Computed values

PBEsol + harmonic transition-state theory on rescaled r2SCAN geometries and vibrations gives oxygen diffusing interstitially in CoSi (space group No. 198) (exposed to H2O and H2 at 1 bar each, extrapolated from infinite dilution, ignoring compound formation) (remark: not checked against measurements) a log10 P (permeability in atoms/m/s, T = 100 °C) of -41.7, a log10 P (permeability in atoms/m/s, T = 400 °C) of -14.2 and a log10 P (permeability in atoms/m/s, T = 800 °C) of -1.2.
r2SCAN + harmonic transition-state theory gives Ar migration by the interstitial mechanism in CuAl2 (space group I4/mcm) (in the fastest direction, along [001], under 1 bar of Ar, as if the solution stayed dilute and no compound formed) (remark: not checked against measurements; the small cell strains the interstitial, raising its energy; the small cell strains the saddle, raising its energy; one saddle of the network is mostly a move of host atoms, with an assumed prefactor) a log10 P (permeability in atoms/m/s, T = 100 °C) of -73.1, a log10 P (permeability in atoms/m/s, T = 400 °C) of -33.9 and a log10 P (permeability in atoms/m/s, T = 800 °C) of -15.7.
PBEsol + harmonic transition-state theory on rescaled r2SCAN geometries and vibrations gives nitrogen diffusing interstitially in Rh (space group No. 225) (N2 pressure of 1 bar, dilute limit assumed, compound phases excluded) (remark: the same calculation in r2SCAN missed its lab check on diffusivities) a log10 P (permeability in atoms/m/s, T = 100 °C) of -21.9, a log10 P (permeability in atoms/m/s, T = 400 °C) of -4.0 and a log10 P (permeability in atoms/m/s, T = 800 °C) of 4.3.
RPBE + harmonic transition-state theory on rescaled r2SCAN geometries and vibrations predicts that boron diffusing interstitially in TiAl3 (space group No. 139) (highest-D direction, (001) in-plane, exposed to B2H6 and H2 each at 1 bar, Henrian behavior and no compound precipitation assumed) (remark: not checked against measurements; beyond the dilute limit, so only a formal value) has a log10 P (permeability in atoms/m/s, T = 400 °C) of 11.5 and a log10 P (permeability in atoms/m/s, T = 800 °C) of 17.6.
r2SCAN+rVV10 + harmonic transition-state theory on rescaled r2SCAN geometries and vibrations gives carbon diffusing interstitially in OsAl (space group No. 221) (exposed to CH4 and H2 at 1 bar each, extrapolated from infinite dilution, ignoring compound formation) (remark: not checked against measurements) a log10 P (permeability in atoms/m/s, T = 100 °C) of -29.3, a log10 P (permeability in atoms/m/s, T = 400 °C) of -3.9 and a log10 P (permeability in atoms/m/s, T = 800 °C) of 8.2.
RPBE + harmonic transition-state theory on rescaled r2SCAN geometries and vibrations gives argon diffusing interstitially in Cu (space group No. 225) (at rest Ar takes a site of Cu and pushes that atom out, under 1 bar of Ar, as if the solution stayed dilute and no compound formed) (remark: not checked against measurements; the small cell strains the interstitial, raising its energy; the small cell strains the saddle, raising its energy; reaching this path from the most stable site may cost more) a log10 P (permeability in atoms/m/s, T = 100 °C) of -105.7, a log10 P (permeability in atoms/m/s, T = 400 °C) of -51.4 and a log10 P (permeability in atoms/m/s, T = 800 °C) of -26.1.
r2SCAN+rVV10 + harmonic transition-state theory on rescaled r2SCAN geometries and vibrations predicts that boron diffusing interstitially in Ir (space group No. 225) (exposed to B2H6 and H2 at 1 bar each, extrapolated from infinite dilution, ignoring compound formation) (remark: the same calculation in r2SCAN missed its lab check on diffusivities; beyond the dilute limit, so only a formal value) has a log10 P (permeability in atoms/m/s, T = 400 °C) of 3.5 and a log10 P (permeability in atoms/m/s, T = 800 °C) of 12.7.
r2SCAN + harmonic transition-state theory predicts that F migration by the interstitial mechanism in Ta2N (space group P-31m) (in the fastest direction, within the (001) plane, under 1 bar of F2, as if the solution stayed dilute and no compound formed) (remark: not checked against measurements; reaching this path from the most stable site may cost more; beyond the dilute limit, so only a formal value) has a log10 P (permeability in atoms/m/s, T = 100 °C) of 10.2 and a log10 P (permeability in atoms/m/s, T = 400 °C) of 13.5.
PBEsol + harmonic transition-state theory on rescaled r2SCAN geometries and vibrations gives Cl migration by the interstitial mechanism in Ru2Al3 (space group I4/mmm) (in the fastest direction, within the (001) plane, under 1 bar each of HCl and H2, as if the solution stayed dilute and no compound formed) (remark: not checked against measurements; reaching this path from the most stable site may cost more) a log10 P (permeability in atoms/m/s, T = 100 °C) of -70.0, a log10 P (permeability in atoms/m/s, T = 400 °C) of -31.3 and a log10 P (permeability in atoms/m/s, T = 800 °C) of -13.3.
r2SCAN + harmonic transition-state theory gives hydrogen diffusing interstitially in PtAl2 (space group No. 225) (H2 pressure of 1 bar, dilute-solution approximation, neglecting tunneling and compound formation) (remark: not checked against measurements; the saddle has a very soft mode, so its vibrations are rough) a log10 P (permeability in atoms/m/s, T = 100 °C) of 7.9, a log10 P (permeability in atoms/m/s, T = 400 °C) of 13.2 and a log10 P (permeability in atoms/m/s, T = 800 °C) of 15.7.
r2SCAN + harmonic transition-state theory gives oxygen diffusing interstitially in Ni3Al (space group No. 221) (O2 pressure of 1 bar, dilute limit assumed, compound phases excluded) (remark: not checked against measurements; run without spin, though r2SCAN would give the crystal moments; beyond the dilute limit, so only a formal value) a log10 P (permeability in atoms/m/s, T = 100 °C) of 11.3 and a log10 P (permeability in atoms/m/s, T = 400 °C) of 14.2.
r2SCAN + harmonic transition-state theory predicts that hydrogen diffusing interstitially in NbC (space group No. 225) (H2 pressure of 1 bar, dilute-solution approximation, neglecting tunneling and compound formation) (remark: not checked against measurements; the defect's cell may have distorted, which slightly raises its energy; the barrier differs much at the rougher settings that chose the path) has a log10 P (permeability in atoms/m/s, T = 100 °C) of -13.5, a log10 P (permeability in atoms/m/s, T = 400 °C) of 1.2 and a log10 P (permeability in atoms/m/s, T = 800 °C) of 8.2.
r2SCAN+rVV10 + harmonic transition-state theory on rescaled r2SCAN geometries and vibrations gives nitrogen diffusing interstitially in TaC (space group No. 225) (exposed to NH3 and H2 at 1 bar each, extrapolated from infinite dilution, ignoring compound formation) (remark: not checked against measurements) a log10 P (permeability in atoms/m/s, T = 100 °C) of -51.3, a log10 P (permeability in atoms/m/s, T = 400 °C) of -17.8 and a log10 P (permeability in atoms/m/s, T = 800 °C) of -2.1.
RPBE + harmonic transition-state theory on rescaled r2SCAN geometries and vibrations predicts that oxygen diffusing interstitially in Ti2AlC (space group No. 194) (highest-D direction, (001) in-plane, exposed to H2O and H2 each at 1 bar, Henrian behavior and no compound precipitation assumed) (remark: not checked against measurements; one saddle of the network is mostly a move of host atoms, with an assumed prefactor; reaching this path from the most stable site may cost more; beyond the dilute limit, so only a formal value) has a log10 P (permeability in atoms/m/s, T = 100 °C) of 18.5, a log10 P (permeability in atoms/m/s, T = 400 °C) of 19.4 and a log10 P (permeability in atoms/m/s, T = 800 °C) of 19.9.
r2SCAN+rVV10 + harmonic transition-state theory on rescaled r2SCAN geometries and vibrations predicts that hydrogen diffusing interstitially in ZrN (space group No. 225) (H2 pressure of 1 bar, dilute-solution approximation, neglecting tunneling and compound formation) (remark: not checked against measurements) has a log10 P (permeability in atoms/m/s, T = 100 °C) of -18.1, a log10 P (permeability in atoms/m/s, T = 400 °C) of -1.2 and a log10 P (permeability in atoms/m/s, T = 800 °C) of 6.6.
r2SCAN+rVV10 + harmonic transition-state theory on rescaled r2SCAN geometries and vibrations predicts that fluorine diffusing interstitially in Ag (space group No. 225) (exposed to HF and H2 at 1 bar each, extrapolated from infinite dilution, ignoring compound formation) (remark: not checked against measurements) has a log10 P (permeability in atoms/m/s, T = 100 °C) of -7.0, a log10 P (permeability in atoms/m/s, T = 400 °C) of 4.2 and a log10 P (permeability in atoms/m/s, T = 800 °C) of 9.4.
PBEsol + harmonic transition-state theory on rescaled r2SCAN geometries and vibrations predicts that oxygen diffusing interstitially in W (space group No. 223) (exposed to H2O and H2 at 1 bar each, extrapolated from infinite dilution, ignoring compound formation) (remark: the same calculation in r2SCAN missed its lab check on diffusivities) has a log10 P (permeability in atoms/m/s, T = 100 °C) of -22.0, a log10 P (permeability in atoms/m/s, T = 400 °C) of -3.3 and a log10 P (permeability in atoms/m/s, T = 800 °C) of 5.5.
PBEsol + harmonic transition-state theory on rescaled r2SCAN geometries and vibrations predicts that chlorine diffusing interstitially in ScAl (space group No. 221) (exposed to HCl and H2 at 1 bar each, extrapolated from infinite dilution, ignoring compound formation) (remark: not checked against measurements) has a log10 P (permeability in atoms/m/s, T = 100 °C) of -23.1, a log10 P (permeability in atoms/m/s, T = 400 °C) of -5.0 and a log10 P (permeability in atoms/m/s, T = 800 °C) of 3.5.
r2SCAN + harmonic transition-state theory on rescaled RPBE geometries and vibrations gives hydrogen diffusing interstitially in Fe (space group No. 229) (ferromagnetic, tunneling neglected, p(H2) = 1 bar, assuming a dilute solution and no compound formation) (remark: the same calculation in RPBE missed its lab check on activation energies; rough, as the barrier is comparable to kT; this functional tends to overestimate metals' moments) a log10 P (permeability in atoms/m/s, T = 100 °C) of 17.0, a log10 P (permeability in atoms/m/s, T = 400 °C) of 18.0 and a log10 P (permeability in atoms/m/s, T = 800 °C) of 18.5.
PBEsol + harmonic transition-state theory on rescaled r2SCAN geometries and vibrations gives C migration by the interstitial mechanism in Pd (space group Fm-3m) (under 1 bar each of CH4 and H2, as if the solution stayed dilute and no compound formed) (remark: the same calculation in r2SCAN missed its lab check on diffusivities; run without spin, though r2SCAN would give the crystal moments; beyond the dilute limit, so only a formal value) a log10 P (permeability in atoms/m/s, T = 800 °C) of 15.8.
r2SCAN+rVV10 + harmonic transition-state theory on rescaled r2SCAN geometries and vibrations gives F migration by the interstitial mechanism in Mo3Si (space group Pm-3n) (under 1 bar of F2, as if the solution stayed dilute and no compound formed) (remark: not checked against measurements) a log10 P (permeability in atoms/m/s, T = 100 °C) of -13.4, a log10 P (permeability in atoms/m/s, T = 400 °C) of 0.6 and a log10 P (permeability in atoms/m/s, T = 800 °C) of 7.2.
r2SCAN+rVV10 + harmonic transition-state theory on rescaled r2SCAN geometries and vibrations gives chlorine diffusing interstitially in Pt (space group No. 225) (exposed to HCl and H2 at 1 bar each, extrapolated from infinite dilution, ignoring compound formation) (remark: not checked against measurements; run without spin, though r2SCAN would give the crystal moments; the small cell strains the interstitial, raising its energy; the small cell strains the saddle, raising its energy) a log10 P (permeability in atoms/m/s, T = 100 °C) of -80.6, a log10 P (permeability in atoms/m/s, T = 400 °C) of -37.0 and a log10 P (permeability in atoms/m/s, T = 800 °C) of -16.7.
PBEsol + harmonic transition-state theory on rescaled r2SCAN geometries and vibrations gives nitrogen diffusing interstitially in RuAl (space group No. 221) (N2 pressure of 1 bar, dilute limit assumed, compound phases excluded) (remark: not checked against measurements) a log10 P (permeability in atoms/m/s, T = 100 °C) of -11.8, a log10 P (permeability in atoms/m/s, T = 400 °C) of 1.5 and a log10 P (permeability in atoms/m/s, T = 800 °C) of 7.8.
r2SCAN+rVV10 + harmonic transition-state theory on rescaled r2SCAN geometries and vibrations predicts that boron diffusing interstitially in TaN (space group No. 187) (at rest B takes a site of N and pushes that atom out, in the fastest direction, within the (001) plane, under 1 bar each of B2H6 and H2, as if the solution stayed dilute and no compound formed) (remark: not checked against measurements; reaching this path from the most stable site may cost more) has a log10 P (permeability in atoms/m/s, T = 100 °C) of -53.8, a log10 P (permeability in atoms/m/s, T = 400 °C) of -17.5 and a log10 P (permeability in atoms/m/s, T = 800 °C) of -0.5.